First-principles data

gaseous TaF(OH)4; PBE0-D3(BJ); permanent dipole moment: 0.08 D; ε_HOMO: -9.38 eV; computed HOMO-LUMO energy gap: 8.40 eV; vibrational zero-point energy: 145.3 kJ mol⁻¹; S°_298: 389 J/(mol K); strongest IR band position (harmonic): 634 cm⁻¹
gaseous BMe2(hfac), hfac: hexafluoroacetylacetonato; PBE0-D3(BJ); permanent dipole moment: 1.67 D; ε_HOMO: -7.85 eV; computed HOMO-LUMO energy gap: 4.42 eV; vibrational zero-point energy: 385.5 kJ mol⁻¹; S°_298: 522 J/(mol K); strongest IR band position (harmonic): 1276 cm⁻¹
Zr–Ru pair (neutral atoms, isolated), positive sign corresponds to δ+ on Ru, lowest electronic state obtained; scalar-relativistic r²SCAN; dipole moment at a separation of 0.3 Å: 0.93 D; dipole moment at a separation of 0.35 Å: 3.79 D; dipole moment at a separation of 0.4 Å: -1.72 D; dipole moment at a separation of 0.45 Å: 0.81 D; dipole moment at a separation of 0.5 Å: -1.39 D; dipole moment at a separation of 0.6 Å: -3.18 D
an isolated pair of neutral Co and Nb atoms, lowest electronic state found, positive if the Nb end is positive; scalar-relativistic r²SCAN; dipole moment at a separation of 1.2 Å: 2.18 D; dipole moment at a separation of 1.3 Å: 1.74 D; dipole moment at a separation of 1.4 Å: 1.79 D; dipole moment at a separation of 1.5 Å: 1.79 D; dipole moment at a separation of 1.6 Å: 1.77 D; dipole moment at a separation of 1.8 Å: 1.72 D